{"compound": "Y2Ni3RhSi4", "space_group": "P-4m2", "method": "DFT (r2SCAN)", "imaginary part of the interband dielectric function at 3 eV": 12, "imaginary part of the interband dielectric function at 5 eV": 7.7}
{"compound": "Pd2BaAs2", "space_group": "P21/m", "method": "DFT (r2SCAN)", "imaginary part of the interband dielectric function at 0.5 eV": 51, "imaginary part of the interband dielectric function at 0.75 eV": 37, "imaginary part of the interband dielectric function at 1 eV": 30, "imaginary part of the interband dielectric function at 1.25 eV": 23, "imaginary part of the interband dielectric function at 1.5 eV": 13, "imaginary part of the interband dielectric function at 2 eV": 7.4}
{"compound": "ScHfInGa", "space_group": "P4mm", "method": "DFT (r2SCAN)", "imaginary part of the interband dielectric function at 0.5 eV": 48, "imaginary part of the interband dielectric function at 0.75 eV": 33, "imaginary part of the interband dielectric function at 1 eV": 26, "imaginary part of the interband dielectric function at 1.25 eV": 22, "imaginary part of the interband dielectric function at 1.5 eV": 17, "imaginary part of the interband dielectric function at 2 eV": 18}
{"compound": "Zn4Au3Rh", "space_group": "P4/mmm", "method": "DFT (r2SCAN)", "imaginary part of the interband dielectric function at 3 eV": 8.4, "imaginary part of the interband dielectric function at 5 eV": 5.5}
{"compound": "Cu4ScSi2", "space_group": "P42/mnm", "method": "DFT (r2SCAN)", "imaginary part of the interband dielectric function at 0.5 eV": 93, "imaginary part of the interband dielectric function at 0.75 eV": 61, "imaginary part of the interband dielectric function at 1 eV": 43, "imaginary part of the interband dielectric function at 1.25 eV": 32, "imaginary part of the interband dielectric function at 1.5 eV": 17, "imaginary part of the interband dielectric function at 2 eV": 14}
{"compound": "MnCeSi2", "space_group": "Cmcm", "method": "DFT (r2SCAN)", "imaginary part of the interband dielectric function at 0.5 eV": 61, "imaginary part of the interband dielectric function at 0.75 eV": 44, "imaginary part of the interband dielectric function at 1 eV": 35, "imaginary part of the interband dielectric function at 1.25 eV": 26, "imaginary part of the interband dielectric function at 1.5 eV": 23, "imaginary part of the interband dielectric function at 2 eV": 19}
{"compound": "SrScIn2", "space_group": "P4/mmm", "method": "DFT (r2SCAN)", "imaginary part of the interband dielectric function at 0.5 eV": 44, "imaginary part of the interband dielectric function at 0.75 eV": 33, "imaginary part of the interband dielectric function at 1 eV": 22, "imaginary part of the interband dielectric function at 1.25 eV": 19, "imaginary part of the interband dielectric function at 1.5 eV": 20, "imaginary part of the interband dielectric function at 2 eV": 21}
{"compound": "RuBaSi", "space_group": "Cmcm", "method": "r2SCAN+rVV10", "imaginary part of the interband dielectric function at 0.5 eV": 23, "imaginary part of the interband dielectric function at 0.75 eV": 22, "imaginary part of the interband dielectric function at 1 eV": 21, "imaginary part of the interband dielectric function at 1.25 eV": 13, "imaginary part of the interband dielectric function at 1.5 eV": 7.9, "imaginary part of the interband dielectric function at 2 eV": 7.7}
{"compound": "Al8HfSc3", "space_group": "P3m1", "method": "DFT (r2SCAN)", "imaginary part of the interband dielectric function at 0.5 eV": 71, "imaginary part of the interband dielectric function at 0.75 eV": 43, "imaginary part of the interband dielectric function at 1 eV": 41, "imaginary part of the interband dielectric function at 1.25 eV": 30, "imaginary part of the interband dielectric function at 1.5 eV": 27, "imaginary part of the interband dielectric function at 2 eV": 29}
{"compound": "bcc aluminium", "method": "DFT (r2SCAN)", "imaginary part of the interband dielectric function at 0.5 eV": 17, "imaginary part of the interband dielectric function at 0.75 eV": 21, "imaginary part of the interband dielectric function at 1 eV": 123, "imaginary part of the interband dielectric function at 1.25 eV": 51, "imaginary part of the interband dielectric function at 1.5 eV": 25, "imaginary part of the interband dielectric function at 2 eV": 10}
{"compound": "BiCa2", "space_group": "P4/nmm", "method": "r2SCAN+rVV10", "imaginary part of the interband dielectric function at 3 eV": 20, "imaginary part of the interband dielectric function at 5 eV": 5.5}
{"compound": "AgPt2Mg6", "space_group": "P-3m1", "method": "DFT (r2SCAN)", "imaginary part of the interband dielectric function at 0.5 eV": 74, "imaginary part of the interband dielectric function at 0.75 eV": 46, "imaginary part of the interband dielectric function at 1 eV": 23, "imaginary part of the interband dielectric function at 1.25 eV": 15, "imaginary part of the interband dielectric function at 1.5 eV": 13, "imaginary part of the interband dielectric function at 2 eV": 12}